bare a-InGaZnO4, etch step CHF3(g) → CHF2 (on 1 O) + F (on 1 Ga), with the surface's O-Ga parted (CHF3 breaking its C-F bond), 1.16 nm² slab cell / r2SCAN+rVV10 (remark: one patch of a glass that a learned potential made) / F-C separation at the saddle point (bond broken in the reaction) 2.23 Å / minimum possible magnitude of the TS imaginary frequency 379 1/cm
bare GaP(110) surface, etch step CH2F2(g) → CH2F (on 1 P) + F (on 1 Ga) (CH2F2 breaking its C-F bond), 1.25 nm² slab cell / r2SCAN+rVV10 / F-C separation at the saddle point (bond broken in the reaction) 1.85 Å / minimum possible magnitude of the TS imaginary frequency 446 1/cm